{"compound": "Fe2O(SO4)2", "space_group": "#64", "method": "r²SCAN+U", "bulk modulus [GPa]": 50}
{"compound": "VFe14Ge", "space_group": "#65", "method": "DFT-r2SCAN", "bulk modulus [GPa]": 161}
{"compound": "ordered GaTe0.5Se0.5", "space_group": "#187", "method": "r²SCAN+rVV10", "bulk modulus [GPa]": 29}
{"compound": "Rb2PdF6", "space_group": "#186", "method": "r²SCAN+rVV10", "bulk modulus [GPa]": 29}
{"compound": "Cu3AsSe4", "space_group": "#31", "method": "DFT-r2SCAN", "bulk modulus [GPa]": 68}
{"compound": "Sc3MgO", "space_group": "#221", "method": "DFT-r2SCAN", "bulk modulus [GPa]": 90}
{"compound": "CdSiBi2", "space_group": "#122", "method": "r²SCAN+rVV10", "bulk modulus [GPa]": 44}
{"compound": "BiNiIO6", "space_group": "P312", "method": "r²SCAN+U", "bulk modulus [GPa]": 139}